First-principles data

Compound, System, Method, Remark, "E_product,min − E_reactants for the same dissociation, product bonding not necessarily as written [eV]"
pristine amorphous Al2O3, "etch step *AlF2 + HF(g) → *AlF2-F + H (on 1 O), where F is shared with Al (HF splitting its H-F bond; once the site has reacted with 2 HF), at a site with one Al that starts bonded to F at 1.67, F at 1.75, O at 1.87, O at 1.89 and O at 1.94 Å, 1.11 nm² cell", HSE06-D3(BJ)//r2SCAN+rVV10, not checked against measurements; one patch of a glass that a learned potential made; other bonds change too, -1.41